crystal  case  theory  remark  Ea(molecular desorption, 250 °C) in the Arrhenius rate law [eV]  lg(k_des/s⁻¹), molecular desorption, T = 150 °C  lg(k_des/s⁻¹), molecular desorption, T = 250 °C  lg(k_des/s⁻¹), molecular desorption, T = 350 °C
clean copper (100) surface  HfCl4 adsorbed on a full inhibitor layer of aniline (bound by aniline → C6H6N* + ½ H2; 3.9 per nm²), 1.01 nm² cell  transition-state theory on optB88-vdW//r2SCAN+rVV10  not checked against measurements; with estimated vibrations  0.63  8.9  10.4  11.4